DFT results

Formula & Space group & System & Method & Remark & Defect formation enthalpy ΔH$_f$ [eV] \\
\hline
monoclinic CGe$_3$Si$_2$ & Cm & neutral carbon monovacancy (next to 1 Ge and 3 Si), 36-atom supercell, elemental reference states & DFT (PBE) & doubtful: it includes the strain energy of another functional's geometry & -0.86 \\
LaScNb2O8 & I-4 & neutral Cu interstitial, 24-atom cell, from the pure elements & DFT (PBE) & - & 4.30 \\